First-principles data

1. Sc3ZrGe2C2 (P3m1): GGA-PBEsol mean density of states in a window of roughly ±0.4 eV centred on EF 0.299 states/eV per atom
2. Mg2Sc3Pd3 (P63/mcm): rev-vdW-DF2 mean density of states in a window of roughly ±0.4 eV centred on EF 0.757 states/eV per atom